Simulation summary

MgAgZn2 in Cmmm; MACE-MPA-0 (machine-learned potential); G_Hill: 20.37 GPa; aggregate Young's modulus Y (VRH): 54.50 GPa; ν_H: 0.338; longitudinal wave velocity of the polycrystalline aggregate: 3.593 km s⁻¹; S-wave velocity of the polycrystalline material: 1.779 km s⁻¹; Debye temperature from elastic constants: 231.4 K